We ran r2SCAN+rVV10 on a t-Hf0.5Zr0.5O2 (112) slab in vacuum (P42/nmc, 12 cation layers) (indexing cell: 3.6 × 3.6 × 5.2 Å, cation order: alternating Hf/Zr planes, adsorbates: none) (remark: not checked against measurements; it may have no barrier to the lower form; only metastable) and found that its effective coordination number in cation layer 1 (counted from the surface, mean of both faces) is 5.2, its effective coordination number in cation layer 2 (counted from the surface, mean of both faces) is 5.9, its effective coordination number in cation layer 3 (counted from the surface, mean of both faces) is 6.6, its effective coordination number in cation layer 4 (counted from the surface, mean of both faces) is 6.4, its effective coordination number in cation layer 5 (counted from the surface, mean of both faces) is 6.7 and its effective coordination number in cation layer 6 (counted from the surface, mean of both faces) is 6.7. We ran r2SCAN+rVV10 on a self-supporting (010)-cut sheet of orthorhombic HfO2 (polar space group Pmn2_1, No. 31) made up of 8 layers of cations (hkl relative to a 3.4 Å × 5.1 Å × 3.8 Å cell, unpassivated) (remark: not checked against measurements; it may have no barrier to the lower form; only metastable) and found that its effective coordination number in cation layer 1 (counted from the surface, mean of both faces) is 5.05, its effective coordination number in cation layer 2 (counted from the surface, mean of both faces) is 6.15, its effective coordination number in cation layer 3 (counted from the surface, mean of both faces) is 6.55 and its effective coordination number in cation layer 4 (counted from the surface, mean of both faces) is 6.6. We ran r2SCAN+rVV10 on an unsupported (011) nanosheet comprising 12 cationic layers of orthorhombic Pca21-ZrO2 (polar axis: c, supercell: 1×2, negative-to-positive face transfer: 1 O²⁻ per 76 Å²) (remark: not checked against measurements) and found that its effective coordination number in cation layer 1 (counted from the polarization's positive face) is 5.1, its effective coordination number in cation layer 2 (counted from the polarization's positive face) is 6.7, its effective coordination number in cation layer 3 (counted from the polarization's positive face) is 6.9, its effective coordination number in cation layer 4 (counted from the polarization's positive face) is 6.8, its effective coordination number in cation layer 5 (counted from the polarization's positive face) is 6.8 and its effective coordination number in cation layer 6 (counted from the polarization's positive face) is 6.8.